{"compound": "low-density a-InGaZnO4 model with ρ = 4.75 g·cm⁻³", "system": "Ga atom (bonded to 4 O; 2.20 Å from the defect) at an O vacancy holding one H (charge +1; as H on metal; the missing O was bonded to 1 In, 1 Ga and 1 Zn; nearest metals Zn at 1.8 Å, Ga at 2.2 Å, In at 2.2 Å, Ga at 3.2 Å and Zn at 3.7 Å)", "method": "HSE06 on r2SCAN geometries", "remark": "such values missed their lab check; a learned potential made the glass", "C_Q(⁷¹Ga) [MHz]": 23.1}
{"compound": "hydroxylated α-cristobalite SiO2(101) surface with a single-silanol density of 4.9 OH/nm²", "system": "etch step (*NH)(*O)2SiF + HF(g) → (*O)2SiF2···*NH2 (HF adding across the Si-N back bond; NH in place of one of the site's O neighbours), 1.63 nm² slab cell", "method": "transition-state theory on r2SCAN+rVV10", "remark": "this method missed its lab check on barriers", "common logarithm of the reaction frequency per free site in s⁻¹ at 25 °C, gas supplied at 1 Torr": -6.3, "common logarithm of the reaction frequency per free site in s⁻¹ at 250 °C, gas supplied at 1 Torr": -2.6, "common logarithm of the reaction frequency per free site in s⁻¹ at 600 °C, gas supplied at 1 Torr": -0.6, "log10 of the kinetic constant in s⁻¹ for the adsorbed molecule passing over the barrier at 25 °C": -3.9, "log10 of the kinetic constant in s⁻¹ for the adsorbed molecule passing over the barrier at 250 °C": 3.1, "log10 of the kinetic constant in s⁻¹ for the adsorbed molecule passing over the barrier at 600 °C": 6.8}